DFT results

bare (0001) face of ruthenium, reaction Hf(NO3)4 → HfN4O12* (with its ring open) at a full inhibitor layer of butanethiol (bound by BuSH → C4H9S* + ½ H2; 5.7 per nm²), 1.57 nm² cell, gas at 10 Pa; transition-state theory on optB88-vdW//r²SCAN+rVV10 (remark: not checked against measurements; a product has no bond to the surface, and might desorb; an unconfirmed saddle; the inhibitors move aside, over an unknown barrier; with estimated vibrations); base-10 logarithm of the reverse rate coefficient in s⁻¹ at 250 °C -15.2
TiN(111) surface with a full O monolayer at bulk-continuation N sites, one in three O present as O-H, reaction O-H* + MoCl5 → O-MoCl4* + HCl at a full inhibitor layer of trimethoxy(propyl)silane (bound by Si(nPr)(OMe)3 + H* → SiC5H13O2* + CH4O; 1.8 per nm²), 1.62 nm² cell, gas at 10 Pa; transition-state theory on optB88-vdW//r²SCAN+rVV10 (remark: not checked against measurements; each molecule is taken to wait as the bound ion; from a constrained structure, not a true saddle; with estimated vibrations); base-10 logarithm of the reverse rate coefficient in s⁻¹ at 400 °C 12.6; log10 of the probability of reaction per gas-surface collision at 400 °C 0.0
amorphous Si3N4, surface groups: 4.3 NH2/nm² + 4.3 NH/nm², reaction N-H* + Mo(NtBu)2(NMe2)2 → N-Mo(NtBu)2(NMe2)* + HNMe2 (Mo(NtBu)2(NMe2)2 = bis(tert-butylimido)bis(dimethylamido)molybdenum) at a full inhibitor layer of butanal (bound by butanal → C4H8O*; 0.9 per nm²), 1.16 nm² cell, gas at 10 Pa; transition-state theory on ωB97M-V//r²SCAN+rVV10 (remark: not checked against measurements; its edge-sharing tetrahedra may be unusually reactive; one patch of a glass that a learned potential made; the slab has a lower form; with estimated vibrations); base-10 logarithm of the reverse rate coefficient in s⁻¹ at 250 °C 6.3; log10 of the probability of reaction per gas-surface collision at 250 °C -4.8
amorphous Al2O3 film surface with an areal OH density of 7.2/nm², reaction O-H* + InCp → O-In* + CpH (InCp = (cyclopentadienyl)indium), 1.11 nm² cell, gas at 10 Pa; transition-state theory on optB88-vdW//r²SCAN+rVV10 (remark: r2SCAN+rVV10 missed its lab check on sticking probabilities; one patch of a glass that a learned potential made; the slab has a lower form); base-10 logarithm of the reverse rate coefficient in s⁻¹ at 250 °C 6.5; log10 of the probability of reaction per gas-surface collision at 250 °C -0.8
bare (110) face of tungsten, reaction HfCp(NMe2)3 → C11H22HfN3* + H* (by C-H scission; HfCp(NMe2)3 = (cyclopentadienyl)tris(dimethylamido)hafnium) at a full inhibitor layer of 1,3-dimethylimidazol-2-ylidene (bound by IMe → C5H7N2* + ½ H2; 3.4 per nm²), less one molecule per cell,, 1.48 nm² cell, gas at 10 Pa; transition-state theory on optB88-vdW//r²SCAN+rVV10 (remark: not checked against measurements; with estimated vibrations); base-10 logarithm of the reverse rate coefficient in s⁻¹ at 250 °C 2.7; log10 of the probability of reaction per gas-surface collision at 250 °C -4.9
amorphous HfO2 film surface with an areal OH density of 6.7/nm², reaction [C6H13S]* + HfCl4 → Cl* + [C6H13S]HfCl3 at a full inhibitor layer of hexanethiol (bound by HexSH + OH* → C6H13S* + H2O; 4.2 per nm²), 1.19 nm² cell, gas at 10 Pa; transition-state theory on optB88-vdW//r²SCAN+rVV10 (remark: not checked against measurements; from a constrained structure, not a true saddle; in the adsorbed product the ligand only bridges to the surface; one patch of a glass that a learned potential made; other bonds change too; the top may be a constrained point on the way into the layer; with estimated vibrations); base-10 logarithm of the reverse rate coefficient in s⁻¹ at 250 °C 7.3
bare (111) face of copper, reaction [C4H10O3P]* + HfCp(NMe2)3 → NMe2* + [C4H10O3P]Hf(C5H5)(NMe2)2* (HfCp(NMe2)3 = (cyclopentadienyl)tris(dimethylamido)hafnium) at a full inhibitor layer of butylphosphonic acid (bound by BuPO3H2 → PC4H10O3* + ½ H2; 5.4 per nm²), 1.48 nm² cell, gas at 10 Pa; transition-state theory on optB88-vdW//r²SCAN+rVV10 (remark: not checked against measurements; a higher saddle may lie on the way; a product has no bond to the surface, and might desorb; a surface atom is drawn up, over an unknown barrier; an inhibitor lifts off the surface, over an unknown barrier; from a constrained structure, not a true saddle; the true top may be higher; with estimated vibrations); base-10 logarithm of the reverse rate coefficient in s⁻¹ at 250 °C 11.4
bare (110) face of molybdenum, reaction MoCl5 → MoCl4* + Cl* at a full inhibitor layer of imidazole (bound by imidazole → C3H3N2* + ½ H2; 5.9 per nm²), 1.54 nm² cell, gas at 10 Pa; transition-state theory on rev-vdW-DF2//r²SCAN+rVV10 (remark: not checked against measurements; each molecule is taken to wait as the bound ion; with estimated vibrations); base-10 logarithm of the reverse rate coefficient in s⁻¹ at 400 °C 3.3